Calculated properties

Co4Pt6Ni2Cu3Au in P1 / HSE06 (remark: doubtful: it includes the strain energy of another functional's geometry) / mixing energy relative to Co2Pt3NiCu2 and Co2Pt3NiAu2 in the C2/m structure: -0.497 meV per atom
Co4Pt6Ni2CuAu3 in P1 / HSE06 (remark: doubtful: it includes the strain energy of another functional's geometry) / mixing energy relative to Co2Pt3NiCu2 and Co2Pt3NiAu2 in the C2/m structure: -0.847 meV per atom